Within r2SCAN, an O atom (bonded to 2 Ga and 1 Zn; 3.04 Å from the defect) at an O vacancy holding two H (charge 0; as two H on metals; the missing O was bonded to 2 Ga and 1 Zn; nearest metals Ga at 1.7 Å, Zn at 2.0 Å, Ga at 2.0 Å, Ga at 3.1 Å and In at 3.4 Å) in amorphous In-Ga-Zn-O (In:Ga:Zn = 1:3:2) (remark: not checked against measurements; a learned potential made the glass; with the core hole its sign may differ) is found to have an initial-state O 1s core-level binding energy shift relative to the O average in the defect-free film of 0.03 eV and an O 1s BE shift (initial state only, same atom, defective minus pristine) of 0.12 eV. An O atom (bonded to 2 Ga and 1 Zn; 2.75 Å from the defect) at an O vacancy (charge +2; the missing O was bonded to 1 In, 1 Ga and 1 Zn; nearest metals In at 2.3 Å, Zn at 2.5 Å, Ga at 2.7 Å, In at 3.4 Å and In at 3.5 Å) in amorphous In-Ga-Zn-O (In:Ga:Zn = 1:1:4) was studied in r2SCAN (remark: not checked against measurements; a learned potential made the glass; without the cell's charged background, about 0.2 eV higher per unit of positive charge; with the core hole its sign may differ), where its initial-state O 1s core-level binding energy shift relative to the O average in the defect-free film equals 0.35 eV and its O 1s BE shift (initial state only, same atom, defective minus pristine) equals 0.35 eV. An O atom (bonded to 2 Ga and 1 Zn; 3.25 Å from the defect) at an O vacancy holding one H (charge -1; as H on metal; the missing O was bonded to 1 In, 1 Ga and 2 Zn; nearest metals Ga at 1.2 Å, Ga at 1.7 Å, Ga at 2.8 Å, Zn at 3.0 Å and In at 3.3 Å) in amorphous InGaZnO4 (cooled at 3 K/ps) was studied in r2SCAN (remark: not checked against measurements; a learned potential made the glass; it may ionize in a larger cell; metals trap two of the electrons, and in HSE06 such forms are almost never as stable as charge +1; without the cell's charged background, about 0.2 eV higher per unit of positive charge; with the core hole its sign may differ), where its initial-state O 1s core-level binding energy shift relative to the O average in the defect-free film equals -0.42 eV and its O 1s BE shift (initial state only, same atom, defective minus pristine) equals -0.45 eV. Within r2SCAN, an O atom (bonded to 2 In and 1 Zn; 2.46 Å from the defect) at interstitial H (charge +1; as a hydroxyl; nearest metals Zn at 2.3 Å, Zn at 2.5 Å, In at 2.7 Å, Zn at 2.7 Å and In at 2.9 Å) in amorphous In-Zn-O with In:Zn = 1:1 (remark: not checked against measurements; a learned potential made the glass; includes a lasting rearrangement of the glass; without the cell's charged background, about 0.2 eV higher per unit of positive charge; with the core hole its sign may differ) is found to have an initial-state O 1s core-level binding energy shift relative to the O average in the defect-free film of -0.07 eV and an O 1s BE shift (initial state only, same atom, defective minus pristine) of -0.15 eV. An O atom (bonded to 3 Ga; 1.67 Å from the defect) at interstitial H (charge -1; as a hydroxyl; nearest metals Ga at 2.4 Å, Ga at 2.7 Å, Ga at 2.8 Å, Ga at 2.9 Å and Ga at 3.1 Å) in Ga2O3 (amorphous) was studied in r2SCAN (remark: not checked against measurements; a learned potential made the glass; metals trap two of the electrons, and in HSE06 such forms are almost never as stable as charge +1; without the cell's charged background, about 0.2 eV higher per unit of positive charge; with the core hole its sign may differ), where its initial-state O 1s core-level binding energy shift relative to the O average in the defect-free film equals 0.09 eV and its O 1s BE shift (initial state only, same atom, defective minus pristine) equals 0.22 eV. An O atom (bonded to 1 In, 1 Ga and 2 Zn; 3.80 Å from the defect) at interstitial H (charge +1; as a hydroxyl; nearest metals Zn at 2.3 Å, Ga at 2.4 Å, Ga at 2.7 Å, Zn at 2.9 Å and Zn at 3.1 Å) in amorphous In-Ga-Zn oxide (In:Ga:Zn = 1:1:2) was studied in r2SCAN (remark: not checked against measurements; a learned potential made the glass; includes a lasting rearrangement of the glass; without the cell's charged background, about 0.2 eV higher per unit of positive charge; with the core hole its sign may differ), where its initial-state O 1s core-level binding energy shift relative to the O average in the defect-free film equals 0.28 eV and its O 1s BE shift (initial state only, same atom, defective minus pristine) equals 0.19 eV. An O atom (neighbours Zn at 1.95 Å (which has 4 O), Zn at 1.96 Å (4 O), Zn at 1.98 Å (4 O), In at 2.30 Å (5 O)) in amorphous In-Ga-Zn-O (In:Ga:Zn = 5:1:6) (pristine structure from quench run 4) was studied in r2SCAN (remark: not checked against measurements; a learned potential made the glass), where its initial-state O 1s core-level binding energy shift relative to the O average in the defect-free film equals 0.29 eV. An O atom (bonded to 1 In, 2 Ga and 1 Zn; to 2 In, 1 Ga and 1 Zn without the defect; 3.31 Å from the defect) at interstitial H (charge -1; as a hydroxyl; nearest metals Zn at 2.4 Å, Ga at 2.5 Å, In at 2.7 Å, In at 2.7 Å and In at 2.7 Å) in amorphous In-Ga-Zn-O (In:Ga:Zn = 2:1:3) was studied in r2SCAN (remark: not checked against measurements; a learned potential made the glass; metals trap two of the electrons, and in HSE06 such forms are almost never as stable as charge +1; includes a lasting rearrangement of the glass; without the cell's charged background, about 0.2 eV higher per unit of positive charge; with the core hole its sign may differ), where its initial-state O 1s core-level binding energy shift relative to the O average in the defect-free film equals -0.01 eV and its O 1s BE shift (initial state only, same atom, defective minus pristine) equals 0.16 eV.